GaAlNP [P3m1], neutral Ga vacancy (next to 1 N and 3 P), under -1% of biaxial strain in the (0001) plane (on the ordered crystal's own axes), 32-atom cell
functional: RPBE
remark: doubtful: the moment doesn't fit the electron count, so bands are partly filled on this k-mesh
total spin moment per cell: 0.551 μB
maximum site-projected spin moment: 0.059 μB

GaAlAsSb [P3m1], (11-20) surface, 8.4 Å thick
functional: WC
remark: doubtful: it includes the strain energy of another functional's geometry
E_surf: 0.52 J/m2

ScVGe4 [F222]
functional: LDA
DOS within ~0.2 eV of EF: 0.449 states/eV per atom

K2S [Fm-3m]
functional: PET-OMat-S+D3(BJ) (machine-learned potential)
shear modulus (VRH average): 8.60 GPa
aggregate Young's modulus Y (VRH): 22.66 GPa
second-order elastic constant C11: 34.28 GPa
second-order elastic constant C12: 13.85 GPa
second-order elastic constant C44: 7.67 GPa
νH: 0.317

Sn2PbSi [Pmm2], substitutional indium impurity at the lead site (InPb), In doping level: 12.5%
functional: PBE+D3(BJ)
DOS within ~0.4 eV of EF: 0.149 states/eV per atom

bismuth tellurium iodide [P3m1], neutral bismuth vacancy (VBi), 27-atom supercell
functional: r²SCAN+D3(BJ)
total spin moment per cell: 3.002 μB
maximum site-projected spin moment: 0.410 μB

LuAlO3 [R32]
functional: MACE-MPA-0 (machine-learned potential)
average volume per atom: 11.1 Å^3/atom

RuNiAl2, thin film exposing the (110) face, thickness of about 10 Å, with substitution of the outermost Al by Ti
functional: r2SCAN
DOS within ~0.2 eV of EF: 0.564 states/eV per atom

disilicon carbide [Imm2], (100) surface, 8.1 Å thick
functional: PBE
E_surf: 1.56 J/m2

ordered In0.5Ga0.5N [Pm]
functional: LDA
average volume per atom: 13.1 Å^3/atom

SnGeSeTe [R3m]
functional: PET-MAD-S 1.6 (machine-learned potential)
remark: doubtful: it relaxed to a cell whose proportions differ from the given one's by over 8%
shear modulus (VRH average): 17.43 GPa
aggregate Young's modulus Y (VRH): 42.84 GPa
second-order elastic constant C11: 67.42 GPa
second-order elastic constant C12: 16.14 GPa
second-order elastic constant C13: 20.49 GPa
second-order elastic constant C33: 22.75 GPa

PbCaH4 [Pmn2_1]
functional: PET-OMAD-S (machine-learned potential)
ΔEf: -0.09 eV/atom

Mg4SnGeSi2N8 [P1]
functional: PBEsol
reciprocal of the direction-averaged inverse hole effective mass: 1.929 m_0
shear modulus (VRH average): 84.99 GPa
aggregate Young's modulus Y (VRH): 216.0 GPa
ω_max(Γ) of the simulation cell: 846.8 1/cm
enthalpy of mixing ΔH_mix from the Pc end members Mg2GeSiN4 and Mg2SnSiN4: 7.691 meV/atom

GeSiN2O [Cm], (010) surface, 7.5 Å thick
functional: RPBE
IP: 6.19 eV

Ga6N5P [Cm], substitutional selenium impurity at the nitrogen site (SeN) (site 3 of 5), site fraction 1/10
functional: r2SCAN
calculated gap between the highest occupied and lowest unoccupied levels: 0.000 eV

β-plumbous oxide, two-dimensional structure, thickness 1 layer
functional: PBE+D3(BJ)
reciprocal of the direction-averaged inverse hole effective mass: 1.692 m_0

InGaP2 [Pmn21]
functional: HSE06@PBE
calculated band gap: 1.53 eV
experimental value: InGaP2 (phase not stated): band gap 1.83 eV (p-type layer in tandem cell)

Nb3V2N5 [Amm2], (010) surface, 21.4 Å thick
functional: PBEsol
E_surf: 3.41 J/m2

Hf2Zr3C2N3 [Immm]
functional: PET-OMAD-S (machine-learned potential)
bulk modulus B0: 232 GPa

Hf5Al2C3 [R-3m], Ta substituting for Hf (site 1 of 3), 6.67% Ta
functional: r²SCAN+rVV10
DOS within ~0.4 eV of EF: 0.253 states/eV per atom

ordered Si0.5Ge0.5 [C2/m], (100) surface, H-passivated thin film, t = 11.9 Å
functional: PBEsol
electron affinity: 3.57 eV

ordered Ti0.5Hf0.5Se2 [P-3m1], substitutional bismuth impurity at the hafnium site (BiHf), site fraction 1/4
functional: rev-vdW-DF2
substitution energy E_sub: 4.41 eV

ordered CdS0.5Se0.5 [Pmn2_1], (100) surface, 4.2 Å thick
functional: HSE06@PBE
electron affinity: 3.41 eV

aluminium nitride [P-6m2]
functional: HSE06@PBE
calculated band gap: 3.04 eV
experimental value: AlN (wurtzite, P63mc): band gap 6.2 eV (298 K)